Calculated properties

Formula  Space group  Case  Method  Remark  Result
OsRuAs4  P2/m  -0.75% uniaxial strain along [001]  GGA-PBE  -  lowest optical phonon at the zone centre (negative if imaginary) 128.8 cm⁻¹
BaBiO2Cl  Cmcm  -1% biaxial strain in the (001) plane  DFT-LDA  -  lowest optical phonon at the zone centre (negative if imaginary) 79.38 cm⁻¹
thortveitite-type indium disilicate  -  -  GGA-PBEsol  -  lowest optical phonon at the zone centre (negative if imaginary) 106.9 cm⁻¹; mean electronic relative permittivity 3.469
hcp Ag  P63/mmc  -  EAM (force field)  -  lowest optical phonon at the zone centre (negative if imaginary) 73.78 cm⁻¹
tetragonal La2MoFeSi2  P-4m2  -  SevenNet-0 (machine-learned potential)  -  lowest optical phonon at the zone centre (negative if imaginary) 75.16 cm⁻¹
cubic Na2Cd3Te4  P-43m  -  AM05  -  lowest optical phonon at the zone centre (negative if imaginary) 36.73 cm⁻¹
tetragonal SbSe3  P4/mmm  -  r²SCAN  -  lowest optical phonon at the zone centre (negative if imaginary) 42.95 cm⁻¹
rutile germanium dioxide  P42/mnm  -1.2% uniaxial strain along [001]  rigid-ion Morse (force field)  -  lowest optical phonon at the zone centre (negative if imaginary) 224.8 cm⁻¹
hexagonal InGaS2  P-6m2  -  DFT-LDA  -  lowest optical phonon at the zone centre (negative if imaginary) 22.56 cm⁻¹
CuPt-ordered In2PAs  -  +2% biaxial strain in the (0001) plane, other dimensions held  GGA-PBE  -  lowest optical phonon at the zone centre (negative if imaginary) 47.48 cm⁻¹
rhombohedral La2LuAlO6  R3  -  MACE-MPA-0 (machine-learned potential)  -  lowest optical phonon at the zone centre (negative if imaginary) 117.7 cm⁻¹
SnGe2O6  C2/c  +1% biaxial strain in the (001) plane, other dimensions held  GGA-PBEsol  -  lowest optical phonon at the zone centre (negative if imaginary) 64.58 cm⁻¹
FeSi-type osmium monosilicide  -  -  GGA-PBE  -  lowest optical phonon at the zone centre (negative if imaginary) 121.2 cm⁻¹
rhombohedral Sc4GaN5  R-3m  -  MACE-MPA-0+D3(BJ) (machine-learned potential)  -  lowest optical phonon at the zone centre (negative if imaginary) 101.6 cm⁻¹
rhombohedral CdZnO2  R3m  +3% uniaxial strain along [0001], other dimensions held  PET-OMat-S (machine-learned potential)  -  lowest optical phonon at the zone centre (negative if imaginary) 70.46 cm⁻¹
fluorite-type lutetium dihydride  -  -  SevenNet-l3i5 (machine-learned potential)  -  lowest optical phonon at the zone centre (negative if imaginary) 869.3 cm⁻¹
Cd2SSe  -  freestanding sheet  r²SCAN  -  lowest optical phonon at the zone centre (negative if imaginary) 54.95 cm⁻¹
rhombohedral InAl3O6  R-3  -  GGA-PBEsol  -  lowest optical phonon at the zone centre (negative if imaginary) 127.3 cm⁻¹; mean electronic relative permittivity 3.526; long-wavelength refractive index (mean over directions) 1.878; birefringence (extraordinary less ordinary index) -0.111
GeBi2Te4  -  sheet, -1.6% biaxial strain in its plane  GGA-PBEsol  -  lowest optical phonon at the zone centre (negative if imaginary) 31.90 cm⁻¹
trigonal B2Al4NAs5  P3m1  -  PET-MAD-S 1.6 (machine-learned potential)  -  lowest optical phonon at the zone centre (negative if imaginary) -343.8 cm⁻¹
tetragonal HZO (HfZrO4)  I-4m2  -  GGA-PBEsol  -  lowest optical phonon at the zone centre (negative if imaginary) 127.1 cm⁻¹; mean electronic relative permittivity 4.308; long-wavelength refractive index (mean over directions) 2.075; birefringence (extraordinary less ordinary index) -0.036
sylvanite AuAgTe4  -  -  PET-OMAD-S+D3(BJ) (machine-learned potential)  doubtful: it relaxed to a cell whose proportions differ from the given one's by over 8%  lowest optical phonon at the zone centre (negative if imaginary) 45.15 cm⁻¹
monoclinic PdNiGeSi  Pm  -  SevenNet-0 (machine-learned potential)  -  lowest optical phonon at the zone centre (negative if imaginary) 79.33 cm⁻¹
Al2PAs  R3m  +0.75% uniaxial strain along [11-20]  GGA-PBE  -  lowest optical phonon at the zone centre (negative if imaginary) 89.84 cm⁻¹
trigonal Ni2Pd  P-3m1  -  EAM (force field)  -  lowest optical phonon at the zone centre (negative if imaginary) 83.97 cm⁻¹
L10 iron platinum  P4/mmm  +0.5% biaxial strain in the (001) plane  DFT-LDA  -  lowest optical phonon at the zone centre (negative if imaginary) 169.4 cm⁻¹
SiGe  P-6m2  +1% uniaxial strain along [11-20]  GGA-PBEsol  -  lowest optical phonon at the zone centre (negative if imaginary) 65.16 cm⁻¹
4H-silicon carbide  -  -  Vashishta (force field)  -  lowest optical phonon at the zone centre (negative if imaginary) 185.1 cm⁻¹
cubic Sc3AlN4  Pm-3m  -  RPBE  -  lowest optical phonon at the zone centre (negative if imaginary) -115.5 cm⁻¹
cubic YNiBi  F-43m  on the lattice of YPtBi  PET-OMat-S (machine-learned potential)  -  lowest optical phonon at the zone centre (negative if imaginary) 111.0 cm⁻¹
LaLuAl2O6  I-42m  -  SevenNet-l3i5 (machine-learned potential)  -  lowest optical phonon at the zone centre (negative if imaginary) -153.5 cm⁻¹
rhombohedral Hf2Zr2NbN5  R3m  -  SevenNet-0 (machine-learned potential)  -  lowest optical phonon at the zone centre (negative if imaginary) 72.53 cm⁻¹